Simulation summary

| Crystal | Symmetry | Method | Remark | Result |
|---|---|---|---|---|
| BiSbF | P-1 | r²SCAN+rVV10 | - | net magnetization 0.00 μB/atom |
| ZnNiSb2S5 | Cm | r²SCAN+rVV10 | - | volumetric mass density 4.42 g cm⁻³; E_hull (compound itself excluded from the hull) 119 meV/atom; energy of cohesion 3.45 eV/atom |
| orthorhombic AlCdF7Sr | Pbca, #61 | r²SCAN+rVV10 | - | calculated band gap Eg 5.75 eV |
| IrTaNbO7 | P1 | r²SCAN+rVV10 | - | volume 11.5 A^3/atom |
| monoclinic Ge3La3Sc | C2, #5 | r2SCAN | - | formation energy per atom -0.89 eV/atom |
| orthorhombic Co2Ga8Mn | Cmmm, #65 | r2SCAN | the magnetic order is undecided | net magnetization 0.00 μB/atom |
| CuNiO3 | R-3 | r2SCAN | - | modulus of elasticity in shear 72 GPa; E 194 GPa |
| monoclinic Mg2O5Sc2 | P21/c, #14 | r2SCAN | - | volume 10.3 A^3/atom |